Simulation summary

crystal & symmetry & theory & result & experimental value \\
\hline
CaLa2In & P4/mmm & r²SCAN & unscreened plasma energy of free electrons 2.90 eV; least unscreened plasma energy over polarisations 1.90 eV; lowest plasmon 10.74 eV; plasmonic quality −ε1/ε2 at 633 nm 0.28; sunlight absorbed by an opaque piece 40 %; daylight through a 10 nm film 28 % & - \\
Ni (nickel) & R-3m & r²SCAN & unscreened plasma energy of free electrons 6.78 eV; least unscreened plasma energy over polarisations 6.01 eV; plasmonic quality −ε1/ε2 at 633 nm 0.72; sunlight absorbed by an opaque piece 26 %; daylight through a 10 nm film 19 %; width of hyperbolic range 0.00 eV & Ni (Fm-3m): plasma energy = 4.9 eV \\
ordered Ba0.25Ca0.75Mg2 & R3m & r²SCAN & unscreened plasma energy of free electrons 3.57 eV; least unscreened plasma energy over polarisations 3.51 eV; lowest plasmon 9.62 eV; plasmonic quality −ε1/ε2 at 633 nm 2.2; sunlight absorbed by an opaque piece 23 %; daylight through a 10 nm film 51 % & - \\
PrPdSb & P63/mmc & r²SCAN & unscreened plasma energy of free electrons 1.86 eV; least unscreened plasma energy over polarisations 1.18 eV; lowest plasmon 13.21 eV; sunlight absorbed by an opaque piece 52 %; daylight through a 10 nm film 33 %; width of hyperbolic range 0.10 eV & - \\